Simulation summary

Compound	Space group	Functional	Density of states at the Fermi level [per eV per atom]
cubic Ti2CuSe4	Fd-3m, cubic	r²SCAN	0.47
tetragonal Y2Rh5Ge2Bi	P4/mbm, tetragonal	r²SCAN	0.66
monoclinic Pd6Mg5Ca	P2/m, monoclinic	r²SCAN	0.33
trigonal Ga2CdPt2Li	P-3m1, trigonal	r²SCAN	0.27